{"formula": "gallium nitride (GaN)", "case": "P dopant on a N site next to a Mn dopant on a Ga site, charge 0, spin 2, about C3v symmetry, nucleus: Ga with 3 N at 1.93 to 1.94 Å and 1 P at 2.24 Å, 3.74 Å from the atom with the most spin, mean of 3 alike", "xc": "PBEsol on HSE06 geometries", "remark": "the isotropic part lacks core polarization", "isotropic hf interaction constant a of ⁶⁹Ga [MHz]": 15.1, "⁶⁹Ga anisotropic hyperfine parameter b (A∥ = a + 2b) [MHz]": 1.59}